Simulation summary

Task: estimate the PET-OMAD-S (machine-learned potential) result for molybdenum triselenide (Imma).
Answer: mean atomic volume 21.9 A^3/atom